monoclinic EuY3(PO4)4 in #8 | r2SCAN shifted to the HSE06 gap | index of refraction at 44° to the b-axis for a wavelength of 589 nm 1.67 | index of refraction at 46° to the b-axis for a wavelength of 589 nm 1.67 | 589 nm refractive index along an indicatrix axis inclined at 49° to a 1.77
triclinic C20H16N2O2 in #2 | r2SCAN+rVV10 shifted to the HSE06 gap | 589 nm refractive index along an indicatrix axis inclined at 47° to a 1.55 | refractive index (589 nm, 23° from c) 2.04 | 589 nm refractive index along an indicatrix axis inclined at 45° to a 2.52
orthorhombic LaNiB3O7 in #67 | r2SCAN+U shifted to the HSE06 gap | refractive index n along [100] at λ = 589 nm 1.87 | RI at 589 nm (along b) 1.86 | refractive index at 589 nm for light polarized along c 1.89
monoclinic Tl2FeBr2F2 in #12 | r2SCAN+U+rVV10 shifted to the HSE06 gap | index of refraction at 589 nm almost perpendicular to the ab-plane 2.11 | RI at 589 nm (along b) 2.13 | 589 nm refractive index along an indicatrix axis inclined at 10° to a 2.19
triclinic C11H9Cl2NO5 in #2 | r2SCAN+rVV10 shifted to the HSE06 gap | 589 nm refractive index along an indicatrix axis inclined at 17° to a 1.77 | refractive index (589 nm, 8° from c) 1.98 | refractive index at 589 nm nearly normal to the ac plane 2.39
trigonal LiLuTeS in #156 | r2SCAN+rVV10 shifted to the HSE06 gap | ordinary index no at 589 nm (E ⊥ c) 2.67 | refractive index at 589 nm for light polarized along c 2.40
trigonal K2Li4UO6 in #164 | r2SCAN shifted to the HSE06 gap | ordinary index no at 589 nm (E ⊥ c) 1.79 | refractive index at 589 nm for light polarized along c 1.78
orthorhombic KNpTaO6 in #74 | r2SCAN shifted to the HSE06 gap | refractive index n along [100] at λ = 589 nm 2.09 | RI at 589 nm (along b) 2.09 | refractive index at 589 nm for light polarized along c 2.07
monoclinic CrP2O6 in #15 | r2SCAN+U shifted to the HSE06 gap | 589 nm refractive index along an indicatrix axis inclined at 45° to a 1.60 | RI at 589 nm (along b) 1.61 | refractive index (589 nm, 14° from c) 1.63
monoclinic C12H8Br2S in #7 | r2SCAN+rVV10 shifted to the HSE06 gap | 589 nm refractive index along an indicatrix axis inclined at 25° to a 1.63 | RI at 589 nm (along b) 2.27 | refractive index (589 nm, 32° from c) 2.44
tetragonal SrZnAsH in #129 | r2SCAN shifted to the HSE06 gap | ordinary index no at 589 nm (E ⊥ c) 3.19 | refractive index at 589 nm for light polarized along c 3.07
triclinic Li2La3CmSb2O12 in #1 | r2SCAN shifted to the HSE06 gap | refractive index (589 nm, 13° from c) 1.98 | index of refraction at 6° to the b-axis for a wavelength of 589 nm 2.00 | 589 nm refractive index along an indicatrix axis inclined at 13° to a 2.01
monoclinic KPb2NpBr8 in #10 | r2SCAN+rVV10 shifted to the HSE06 gap | refractive index (589 nm, 25° from c) 1.96 | RI at 589 nm (along b) 2.00 | 589 nm refractive index along an indicatrix axis inclined at 26° to a 2.02
monoclinic In2Te5 in #12 | r2SCAN+rVV10 shifted to the HSE06 gap | refractive index (589 nm, 60° from c) 3.71 | 589 nm refractive index along an indicatrix axis inclined at 25° to a 5.04 | RI at 589 nm (along b) 6.28
KInP2S7 in C2 | r2SCAN shifted to the HSE06 gap | refractive index at 589 nm normal to the ab plane 2.23 | RI at 589 nm (along b) 2.31 | refractive index n along [100] at λ = 589 nm 2.34
rhombohedral ZnSnO3 in #167 | r2SCAN shifted to the HSE06 gap | ordinary index no at 589 nm (E ⊥ c) 2.03 | refractive index at 589 nm for light polarized along c 1.99
TlPd2F5 in Imma | r2SCAN shifted to the HSE06 gap | refractive index n along [100] at λ = 589 nm 1.90 | RI at 589 nm (along b) 1.99 | refractive index at 589 nm for light polarized along c 1.98
Ba2Cu2ZrS5 in C2/m | r2SCAN shifted to the HSE06 gap | 589 nm refractive index along an indicatrix axis inclined at 11° to a 2.64 | RI at 589 nm (along b) 2.93 | refractive index (589 nm, 15° from c) 3.19
rhombohedral YInS2 in #160 | r2SCAN+rVV10 shifted to the HSE06 gap | ordinary index no at 589 nm (E ⊥ c) 3.11 | refractive index at 589 nm for light polarized along c 3.26
LaI3 in Cmcm | r2SCAN+rVV10 shifted to the HSE06 gap | refractive index n along [100] at λ = 589 nm 2.45 | RI at 589 nm (along b) 2.32 | refractive index at 589 nm for light polarized along c 2.44
triclinic C9H11FN2O3 in #2 | r2SCAN+rVV10 shifted to the HSE06 gap | index of refraction at 51° to the b-axis for a wavelength of 589 nm 1.51 | 589 nm refractive index along an indicatrix axis inclined at 33° to a 1.75 | refractive index (589 nm, 35° from c) 1.95
Bi3Zn2Ta3O14 in R-3m | r2SCAN shifted to the HSE06 gap with spin–orbit coupling | ordinary index no at 589 nm (E ⊥ c) 2.50 | refractive index at 589 nm for light polarized along c 2.61
monoclinic AgSbOS in #4 | r2SCAN shifted to the HSE06 gap | refractive index at 589 nm for light polarized along c 2.66 | refractive index n at 589 nm for polarisation normal to (100) 2.79 | RI at 589 nm (along b) 2.92
tetragonal Na4ThW4O16 in #88 | r2SCAN shifted to the HSE06 gap | ordinary index no at 589 nm (E ⊥ c) 1.85 | refractive index at 589 nm for light polarized along c 1.84